SevenNet-0 (machine-learned potential) gives InGa5P5Sb (space group P3m1) (+1.2% isotropic strain within the (0001) plane) (remark: without LO-TO splitting) a highest phonon wavenumber at q = 0 (without LO–TO splitting) of 336 1/cm.